r2SCAN + spin-orbit coupling gives SSn (Cmcm, #63) (remark: The undoped crystal's own electrons and holes change the coefficient by 10 μV/K or more up to 10¹⁹ per cm³ at 900 K, and the second set's often at heavier doping and lower temperature too. Those values hang on the gap, and on giving electrons and holes the same relaxation time. r2SCAN usually makes a gap too narrow. HSE06 gives these bands a gap of 1.31 eV) a thermopower S (undoped, T = 600 K) of -406 uV/K and a thermopower S (undoped, T = 900 K) of -277 uV/K. r2SCAN+rVV10 gives Cd2CuGaTe4 (I-42m, #121) a ΔE_hull of 24 meV/atom, an E_coh of 2.87 eV per atom, a density ρ of 5.90 g/cm^3 and a formation energy with SOC of -0.386 eV per atom. PBEsol on HSE06 bands + spin-orbit coupling predicts that conduction electrons in Cu2O2Sr (I41/amd, #141) has a drift mobility along the a axis at 300 K of 130 cm²/Vs and a c-axis drift mobility (300 K) of 120 cm²/Vs. r2SCAN+rVV10 predicts that BaCuSe3Y (Cmcm, #63) has a percent change in lattice parameter a per 1% change in volume of 0.27, a percent change in lattice parameter b per 1% change in volume of 0.42 and an axial strain ε_c (%) at a volume strain of 1% of 0.30. r2SCAN + spin-orbit coupling predicts that Cd2P3SbSn2 (C2, #5) (remark: The undoped crystal's own electrons and holes change the coefficient by 10 μV/K or more up to 10¹⁸ per cm³ at 600 K and up to 10¹⁹ at 900 K, and the second set's often at heavier doping and lower temperature too. Those values, of which some even have their sign reversed, hang on the gap, and on giving electrons and holes the same relaxation time. r2SCAN usually makes a gap too narrow. HSE06 gives these bands a gap of 0.79 eV) has a thermopower S (undoped, T = 300 K) of -543 uV/K, a thermopower S (undoped, T = 600 K) of -270 uV/K and a thermopower S (undoped, T = 900 K) of -172 uV/K. r²SCAN gives Sm(HCO2)3 (R3m, #160) a maximum thickness-shear-mode (TSM) coupling coefficient k² of 3.7 %, a largest effective e_31 of a substrate-clamped film of 0.38 C/m² and a maximum piezoelectric energy-harvesting figure of merit (FOM) of 2.1 GPa. r2SCAN + spin-orbit coupling gives mobile holes (h⁺) in Ag3S8SnY3 (R-3m, #166) (remark: The undoped crystal's own electrons and holes change the coefficient by 10 μV/K or more up to 10¹⁹ per cm³ at 600 K and up to 10²⁰ at 900 K, and the second set's often at heavier doping and lower temperature too. Those values, of which some even have their sign reversed, hang on the gap, and on giving electrons and holes the same relaxation time. r2SCAN usually makes a gap too narrow. HSE06 gives these bands a gap of 1.05 eV) a thermopower S with 1e+18 carriers/cm³ at 600 K of 138 uV/K, a thermopower S with 1e+19 carriers/cm³ at 600 K of 444 uV/K, a thermopower S with 1e+20 carriers/cm³ at 600 K of 276 uV/K and a thermopower S with 1e+21 carriers/cm³ at 600 K of 99 uV/K. r²SCAN predicts that CsGa3 (I-4m2, #119) (at T = 300 K) has a phonon frequency below which 50% of the heat is carried of 33 1/cm and a phonon frequency below which 90% of the heat is carried of 80 1/cm.